Computed values

Formula, Space group, Case, Functional, Energy relative to the unstrained cell [meV/atom], Shear stress [GPa]
tetragonal In2GaAl2P5, "I-4m2, #119", shear strain of +1.5% between the [110] and [001] directions, r²SCAN, 0.896, 0.854